Calculated properties

Crystal, Symmetry, System, Method, Result
CdHgSTe, Pmm2, -, HSE06, V/N 30.3 Å³ per atom
InAl₄P₃As₂, "I4̄m2, No. 119", on the lattice of InGa4P3As2, GFN1-xTB (tight binding), wavenumber of the lowest-lying optical phonon at the Brillouin zone centre (negative if imaginary) 32.21 cm⁻¹
RuCu, Pmma, -, HSE06, ΔH_f 0.33 eV per atom
Hg3Zn5S5Se3, P3m1, +1.2% biaxial strain in the (0001) plane, SCAN0, calculated smallest direct gap 1.596 eV